Computed values

RPBE on rescaled rev-vdW-DF2 geometries predicts that Cl in place of one Al atom 2.8 Å below the Al-terminated RuAl(100) surface (remark: the same calculation in rev-vdW-DF2 missed its lab check on pure metals) has a substitution energy (Cl taken from gaseous HCl minus ½ H2, Al returned to solid Al) of 5.13 eV and a segregation energy (from the like site 5.8 Å deep, negative if this site is favored) of -0.30 eV. r2SCAN+rVV10 on rescaled rev-vdW-DF2 geometries gives substitutional Ru on one Si site 5.6 Å below the Si-terminated ZrSi2(021) surface (axes c < a < b, Ru relaxes off the site) (remark: the same calculation in rev-vdW-DF2 missed its lab check on pure metals) a substitution energy (Ru taken from solid Ru, Si returned to solid Si) of 1.66 eV. BEEF-vdW on rescaled rev-vdW-DF2 geometries gives P in place of one Si atom 2.7 Å below the Si-terminated IrSi(011) surface (axes b < a < c) (remark: the same calculation in rev-vdW-DF2 missed its lab check on pure metals) a substitution energy (P taken from gaseous PH3 minus 3/2 H2, Si returned to solid Si) of 0.33 eV and a segregation energy (from the like site 4.5 Å deep, negative if this site is favored) of 0.12 eV. RPBE on r2SCAN geometries predicts that Ru on Ta's site in amorphous TaN (mean over sites) (remark: not checked against measurements; a learned potential made the glass) has a substitution energy (against bulk Ru and bulk Ta) of 2.24 eV. rev-vdW-DF2 gives F in place of one Si atom in the top plane of the Si-terminated C54-TiSi2(111) surface (axes a < b < c, F relaxes off the site) (remark: this method missed its lab check on pure metals; the clean surface is partly reconstructed) a substitution energy (F taken from gaseous HF minus ½ H2, Si returned to solid Si) of -0.91 eV and a segregation energy (from the like site 4.4 Å deep, negative if this site is favored) of -2.80 eV. r2SCAN+rVV10 on rescaled rev-vdW-DF2 geometries gives Co/Si-terminated CoSi(100) with one Co atom 3.0 Å below the surface replaced by Cu (remark: the same calculation in rev-vdW-DF2 missed its lab check on pure metals; the slab may have a lower magnetic state; the clean slab may be magnetic) a substitution energy (Cu taken from solid Cu, Co returned to ferromagnetic solid Co) of 0.95 eV. r2SCAN+rVV10 on rescaled rev-vdW-DF2 geometries predicts that Br in place of one Al atom 2.2 Å below the Al/Ir-terminated IrAl(110) surface (remark: the same calculation in rev-vdW-DF2 missed its lab check on pure metals) has a substitution energy (Br taken from gaseous HBr minus ½ H2, Al returned to solid Al) of 6.89 eV and a segregation energy (from the like site 4.4 Å deep, negative if this site is favored) of -1.12 eV. r2SCAN+rVV10 on rescaled rev-vdW-DF2 geometries gives a single aluminum solute atom on a substitutional site 0.7 Å below the (111) surface of molybdenum (remark: the same calculation in rev-vdW-DF2 missed its lab check on pure metals) a substitution energy (Al taken from solid Al, Mo returned to solid Mo) of -0.81 eV and a segregation energy (from the like site 5.2 Å deep, negative if this site is favored) of -0.70 eV. BEEF-vdW on rescaled rev-vdW-DF2 geometries gives a single ruthenium solute atom on a substitutional site 2.2 Å below the (110) surface of tungsten (remark: the same calculation in rev-vdW-DF2 missed its lab check on pure metals) a substitution energy (Ru taken from solid Ru, W returned to solid W) of 0.77 eV and a segregation energy (from the like site 4.4 Å deep, negative if this site is favored) of 0.01 eV. RPBE on rescaled rev-vdW-DF2 geometries gives Si-terminated CoSi2(111) with one Si atom in the surface plane replaced by Ag (remark: the same calculation in rev-vdW-DF2 missed its lab check on pure metals; the thin clean slab is slightly more stable with its upper planes slid) a substitution energy (Ag taken from solid Ag, Si returned to solid Si) of 1.14 eV and a segregation energy (from the like site 6.1 Å deep, negative if this site is favored) of -1.07 eV. BEEF-vdW on rescaled rev-vdW-DF2 geometries gives a single titanium solute atom on a substitutional site 2.1 Å below the (111) surface of copper (remark: the same calculation in rev-vdW-DF2 missed its lab check on pure metals) a substitution energy (Ti taken from solid Ti, Cu returned to solid Cu) of 0.27 eV and a segregation energy (from the like site 4.1 Å deep, negative if this site is favored) of 0.06 eV. rev-vdW-DF2 gives the MnP-type RhSi(011) slab with one Br-for-Si substitution 4.2 Å from its Si-terminated surface (axes b < a < c) (remark: this method missed its lab check on pure metals; a whole plane shifted sideways, so it may depend on the slab's size) a substitution energy (Br taken from gaseous HBr minus ½ H2, Si returned to solid Si) of 3.13 eV. RPBE on rescaled rev-vdW-DF2 geometries gives Ta in place of one Rh atom in the top plane of the Rh(110) surface (remark: the same calculation in rev-vdW-DF2 missed its lab check on pure metals) a substitution energy (Ta taken from solid Ta, Rh returned to solid Rh) of -1.57 eV and a segregation energy (from the like site 5.2 Å deep, negative if this site is favored) of 0.53 eV. BEEF-vdW on rescaled rev-vdW-DF2 geometries predicts that Al-terminated Al3Ta(110) with one Al atom in the surface plane replaced by Sb (remark: the same calculation in rev-vdW-DF2 missed its lab check on pure metals) has a substitution energy (Sb taken from gaseous SbH3 minus 3/2 H2, Al returned to solid Al) of -1.67 eV and a segregation energy (from the like site 5.3 Å deep, negative if this site is favored) of -1.88 eV. r2SCAN+rVV10 on rescaled rev-vdW-DF2 geometries predicts that Mo in place of one Ir atom in the top plane of the Ir(100) surface (remark: the same calculation in rev-vdW-DF2 missed its lab check on pure metals; the real surface reconstructs, unlike this one) has a substitution energy (Mo taken from solid Mo, Ir returned to solid Ir) of -0.55 eV and a segregation energy (from the like site 3.8 Å deep, negative if this site is favored) of 0.45 eV. BEEF-vdW on rescaled rev-vdW-DF2 geometries predicts that substitutional Zn on one Si site 4.2 Å below the Si-terminated TaSi2(10-12) surface (remark: the same calculation in rev-vdW-DF2 missed its lab check on pure metals) has a substitution energy (Zn taken from solid Zn, Si returned to solid Si) of 1.10 eV.